compound; case; theory; remark; result
single Ru adatom on bare wurtzite ZnO(10-10); -; DFT (PBEsol); "the same calculation in r2SCAN+rVV10 missed its lab check on metal adatoms; the adatom is metastable, as it's lower once it enters or rearranges the surface; functionals disagree on its spin"; adatom binding energy relative to the free atom (negative = bound) -2.575 eV
amorphous SiO2 film surface with an areal OH density of 4.1/nm²; "reaction [C4H11O2Si]* + Mo(CO)6 → [C4H11O2Si]Mo(CO)5* + CO at a full inhibitor layer of butyltrihydroxysilane (bound by Si(nBu)(OH)3 + H* → SiC4H11O2* + H2O; 2.8 per nm²), 1.45 nm² surface unit cell"; ωB97M-V//r²SCAN+rVV10; "not checked against measurements; an unconfirmed saddle; one patch of a glass that a learned potential made; the slab has a lower form"; "ΔE‡ relative to the separated reactants 0.65 eV; reaction barrier from the adsorbed state 1.37 eV"
reaction BaF2(g) + e⁻ → BaF(g) + F⁻(g); -; PBE0-D3(BJ)//ωB97X-D3(BJ); not checked against measurements; 0 K thermochemical threshold energy 2.67 eV
reaction TiCpCl3* → Ti(cyclo[CCHCHCHCH])Cl3* + H* on Si-terminated C49-TiSi2(021) (axes a < c < b); -; harmonic transition-state theory on optB88-vdW//rev-vdW-DF2; "the same calculation in rev-vdW-DF2 missed its lab check on barriers; further bonds break past the saddle"; "log10 k_fwd (s⁻¹) at 200 °C 3.5; log10 k_fwd (s⁻¹) at 300 °C 5.0; log10 k_fwd (s⁻¹) at 400 °C 6.0; log₁₀(k_−1/s⁻¹), reverse step, per site with θ = 1 for each reacting adsorbate, T = 300 °C -2.5; log10 of the reaction probability per gas-surface collision at 300 °C -7.9"
pristine Mo(110); "reaction MoCp2H2 → MoH(C5H5)2* + H* (MoCp2H2 = bis(cyclopentadienyl)dihydridomolybdenum) at a full inhibitor layer of bis(dimethylamino)dimethylsilane (bound by SiMe2(NMe2)2 → SiC6H17N2* + ½ H2; 2.0 per nm²), 1.54 nm² slab cell, gas phase at 10 Pa"; transition-state theory on rev-vdW-DF2//r²SCAN+rVV10; "not checked against measurements; from a constrained structure, not a true saddle; other bonds change too; the inhibitors move aside, over an unknown barrier; the top may be a constrained point on the way into the layer; with estimated vibrations"; "log10(r_net / s⁻¹) per site at 150 °C, competing reactions neglected -14.3; log10(r_net / s⁻¹) per site at 250 °C, competing reactions neglected -11.8; log10(r_net / s⁻¹) per site at 350 °C, competing reactions neglected -10.0"
CH2* → CH* + H* on the Al-terminated θ-CuAl2(001) surface; -; RPBE//rev-vdW-DF2; the surface itself rearranges; barrier height from the adsorbed reactant to the transition state 1.42 eV
OH-covered a-Ta2O5 with 4.7 OH nm⁻²; reaction O-H* + TaCl5 → O-TaCl4* + HCl (first ligand exchange), surface cell area 1.27 nm²; ωB97M-V//r²SCAN+rVV10; "not checked against measurements; one patch of a glass that a learned potential made; other bonds change too"; "adsorption energy prior to reaction, negative for binding -2.61 eV; overall reaction energy, from separated reactants to separated products -1.61 eV; reaction energy to the adsorbed product state, referenced to the separated reactants, before desorption -2.04 eV; desorption energy E_des (gaseous product) 0.43 eV"
Ag solute at the Σ5(310)[001] STGB in fcc Rh; solute concentration at the boundary of 1 atom/0.91 nm²; DFT (r2SCAN); not checked against measurements; solute energy at the most stable free-surface site on either side of the fracture, relative to substitutional solution in bulk Rh (negative = segregates) -1.68 eV
monoclinic (P21/c) HfO2 where Gd and Sc occupy 3.12% and 3.12% of the cation sites and compensating vacancies occupy 1.56% of the O sites; no applied stress, one SQS realization with cell contents Hf30GdScO63; DFT-LDA; not checked against measurements; "short lattice constant of the pseudocubic cell 5.067 Å; intermediate pseudocubic lattice parameter 5.148 Å; longest cell edge in the pseudocubic setting 5.221 Å"
aqueous Si-O scission with F⁻ as the etching species (Si(OH)3-OSi(OH)3 cluster for SiO2); 4 extra explicit H2O, [etchant] = 1 M, associative pathway; ωB97M-V/C-PCM//B3LYP-D4; "this method missed its lab check; the change with temperature is unreliable"; lg(k/s⁻¹) per bond from Eyring theory at 80 °C and c(etchant) = 1 mol/L 4.7
gas-phase dissociative ionization e⁻ + SnCl4(NMe3) → SnCl4⁺ + NMe3 + 2 e⁻; -; ωB97M-V//ωB97X-D3(BJ); not checked against measurements; 0 K thermochemical threshold energy 12.07 eV
isolated He⁰–Bi⁰ atom pair; CM-frame energies, classical scattering off the repulsive wall of the lowest electronic state found; scalar-relativistic LDA; not checked against measurements; "diffusion cross-section Q⁽¹⁾ at E = 100 eV 2.00 Å²; diffusion cross-section Q⁽¹⁾ at E = 300 eV 1.03 Å²; diffusion cross-section Q⁽¹⁾ at E = 1000 eV 0.435 Å²; diffusion cross-section Q⁽¹⁾ at E = 3000 eV 0.172 Å²"
the Ti vacancy on Al-terminated D022 Al3Ti(110); ideal cut, lowest-energy termination; DFT (PBEsol); "not checked against measurements; its lowest form is Al vacancy plus Al on Ti's site"; E_f,eff (300 °C, stoichiometric bulk reference) 1.59 eV
Se⁺ production from gas-phase SeH⁺ by loss of atomic hydrogen; -; ωB97M-V//ωB97X-D3(BJ); not checked against measurements; ΔE of dissociation at 0 K 3.13 eV
(2×2)-O/Ru(0001) (0.25 ML, hcp hollow); "C atom (in C2H6Al; bonded to 3 H and Al) of reacted AlMe3 (split into C2H6Al (on O and Ru) and CH3 (on Ru)), 0.99 nm⁻² coverage"; r²SCAN ΔSCF on r²SCAN+rVV10 geometries; "its lab check passed, but had no case like this; other products may be lower"; C 1s BE (vs. E_F, one-point calibration to experiment) 283.45 eV
second intermediate in the aqueous cleavage of the Si-Si bond of SiH2(OH)-SiH3 (a cluster model of silicon) by F⁻; "3 further explicit waters, etchant at 1 mol/L, associative path; at this point: with the bond broken and a new group on the center"; B3LYP-D4/C-PCM; -; "Si–Si(leaving group) distance 4.136 Å; Si–F bond distance (new bond) 1.640 Å; ∠(new bond, bond to LG) 92 deg"